First-principles data

Ag5In [R3m], Hg_In, on 1 of 4 sublattice sites; GAM (remark: doubtful: it includes the strain energy of another functional's geometry); energy of substitution 0.49 eV
V3Sn [P4/mmm], Pb_Sn, on 1 of 8 sublattice sites; PET-MAD-S 1.6 (machine-learned potential); energy of substitution 1.24 eV
chalcopyrite CuBSe2, Te_Cu, on 1 of 10 sublattice sites; r²SCAN+rVV10 (remark: doubtful: it includes the strain energy of another functional's geometry); energy of substitution 3.84 eV
D019 Fe3Sn [P6_3/mmc], Zn_Fe, on 1 of 18 sublattice sites; hybrid DFT (HSE06) (remark: doubtful: the cells may differ in a second way, such as a distortion that only some of them made, so their differences needn't come from the stated change); energy of substitution -0.09 eV
Ag2CuSnS4 [I-4], Al_Sn, on 1 of 4 sublattice sites; PET-MAD-S 1.6 (machine-learned potential); energy of substitution -1.30 eV
Ag13In3 [Amm2], Hg substituting for In (next to 11 Ag and 1 In), 1 in 6; DFT (r2SCAN); energy of substitution 0.26 eV
ScCu5Ga7 [Cm], Si_Ga (next to 4 Cu, 9 Ga and 1 Sc), on 1 of 14 sublattice sites; SG4 (remark: doubtful: it includes the strain energy of another functional's geometry); energy of substitution 0.35 eV
YCuTe2 [P2/m], Sb_Te (next to 2 Cu), on 1 of 16 sublattice sites; hybrid DFT (HSE06); energy of substitution 1.77 eV
cubic palladium diselenide, Mn_Pd, on 1 of 8 sublattice sites; vdW-DF (remark: doubtful: it includes the strain energy of another functional's geometry); energy of substitution 0.16 eV
TiMo5IrAg [Pmm2], Mg substituting for Ag, 1 in 4; TM (remark: doubtful: it includes the strain energy of another functional's geometry); energy of substitution -0.36 eV
Rb2NbCl6 [Fm-3m], S_Cl, on 1 of 24 sublattice sites; DFT (r2SCAN); energy of substitution 0.60 eV
Mo2PtC [P-3m1], S_C, on 1 of 9 sublattice sites; SOGGA (remark: doubtful: it includes the strain energy of another functional's geometry); energy of substitution 1.85 eV
CdAlAsSe [R3m], Hg_Al, on 1 of 7 sublattice sites; LAK (remark: doubtful: it includes the strain energy of another functional's geometry); energy of substitution 2.77 eV
K2CuVS4 [Fddd], Cl_S, on 1 of 16 sublattice sites; DFT-PBEsol; energy of substitution 0.04 eV
YZrBi [I4/mmm], Sb substituting for Bi, 1 in 10; DFT (LDA) (remark: doubtful: it includes the strain energy of another functional's geometry); energy of substitution -0.67 eV
SrBi2O4 [C2/m], As_O (site 3 of 4), on 1 of 16 sublattice sites; HSE06+D3(BJ) (remark: doubtful: it includes the strain energy of another functional's geometry); energy of substitution 4.93 eV